Calculated properties

DFT (r2SCAN) gives neutral Vac(Hf) in Fe4HfMg (F-43m, No. 216) (24-atom supercell, referenced to the pure elements) (remark: doubtful) a formation energy of 3.23 eV.

DFT (PBEsol) predicts that neutral Vac(Zn) in ZnMgS2 (P-4m2, No. 115) (biaxially strained by +1.5% in the (001) plane, supercell of 32 atoms, pure-element chemical potentials) has a formation energy of 4.66 eV.